{"compound": "Zn2SnGeO6", "space_group": "R3", "system": "+3% biaxial strain in the (0001) plane, other dimensions held", "method": "SevenNet-0 (machine-learned potential)", "strain energy [meV per atom]": 26.19, "half-trace of the in-plane stress tensor (compression negative) [GPa]": 12.06}
{"compound": "hexagonal InN", "system": "+2.4% biaxial strain in the (0001) plane", "method": "DFT (PBE)", "strain energy [meV per atom]": 12.70, "half-trace of the in-plane stress tensor (compression negative) [GPa]": 5.244}
{"compound": "ordered Sc2Se1.5Te1.5", "space_group": "C2", "system": "+1.2% shear strain between [010] and [001]", "method": "PET-OMAD-S (machine-learned potential)", "strain energy [meV per atom]": 0.211, "shear stress [GPa]": 0.261}
{"compound": "SnGeSTe", "space_group": "R3m", "system": "+2.25% shear strain between [1-100] and [0001]", "method": "rev-vdW-DF2", "strain energy [meV per atom]": 1.391, "shear stress [GPa]": 0.750}